With PBEsol, we obtain for Se(i)× in ordered Ba0.5Sr0.5SeO3 (R-3, rhombohedral) (relative to the pure elements, supercell of 30 atoms) a ΔE$_{f}$ of 1.62 eV.